DFT results

[r2SCAN] Mo2IrNiGe2 [P-4m2, #115], (001) face, d_slab = 6.3 Å: mean nearest-neighbour distance = 2.622 Å, vertical distance between the film's topmost and bottommost nuclei = 4.050 Å, separation of the closest pair of atoms = 2.620 Å
[PBEsol] La2AlSi [P21/m, #11]: Debye temperature (elastic) = 238.7 K
[HSE12s] Ba2RuAlO6 [R-3m, #166], neutral O vacancy (site 2 of 2), 40-atom supercell (remark: not the ground state): calculated HOMO-LUMO energy gap ΔE_HL = 0.408 eV, total spin moment per cell = 10 μB, maximum local spin moment = 1.914 μB
[HSE06] WHfTe2S2 [Cm] (remark: doubtful: it includes the strain energy of another functional's geometry): enthalpy of mixing ΔH_mix from the Cm end members WHfTe4 and WHfS4 = -14.52 meV/atom
[v2-sregTM] NbW3S6Se2 [Imm2, #44], neutral W vacancy (next to 3 S and 3 Se), 24-atom supercell: density of states within about 0.4 eV of the Fermi energy = 0.378 states/eV per atom
[r2SCAN-L] Ti2CSb [P63/mmc] (remark: doubtful: it includes the strain energy of another functional's geometry): formation energy per atom = -0.75 eV per atom
[rVV10] HfZrSSe3 [Cm, #8]: formation energy per atom = -1.39 eV per atom
[r2SCAN] Ba5Sr4Ca4 [P-1, #2], neutral Ba vacancy (site 1 of 3), 26-atom supercell: mean outward displacement of first-shell atoms from the defect site = -0.178 Å, largest displacement of a host atom = 0.241 Å